DFT results

According to WC, a neutral Al vacancy (site 3 of 6) in Al3AsSb2 (P3m1) (relative to the pure elements, supercell of 48 atoms) (remark: doubtful: it includes the strain energy of another functional's geometry) has a defect formation energy of 2.6 eV.